{"compound": "NTaW", "space_group": "P31m", "system": "V_N[0] center (site 1 of 2), 27-atom supercell", "method": "MS-PBEl", "near-Fermi-level density of states (DOS, window half-width ≈ 0.4 eV) [states/eV per atom]": 0.487}
{"compound": "AgMgSr2", "space_group": "Fm-3m", "system": "Cd_Mg center, 1 in every 8 substituted", "method": "TM", "near-Fermi-level density of states (DOS, window half-width ≈ 0.4 eV) [states/eV per atom]": 0.832}
{"compound": "Rh4Sc2SnZn", "space_group": "R-3m", "system": "In_Zn center, 1 in every 4 substituted", "method": "LDA", "near-Fermi-level density of states (DOS, window half-width ≈ 0.4 eV) [states/eV per atom]": 0.441}
{"compound": "AuRh2Sc5", "space_group": "Fmmm", "system": "V_Sc[0] center (9-fold site), 32-atom supercell", "method": "PBEsol", "near-Fermi-level density of states (DOS, window half-width ≈ 0.4 eV) [states/eV per atom]": 0.911}